monoclinic F18Na5Ni3 [C2]
functional: r²SCAN+U
ρ: 3.07 g/cm3
decomposition energy (negative if stable): 30 meV atom⁻¹

monoclinic Ba2LaO6Pa [P21/c]
functional: r2SCAN
ρ: 6.89 g/cm3
decomposition energy (negative if stable): -36 meV atom⁻¹
cohesive energy: 6.72 eV per atom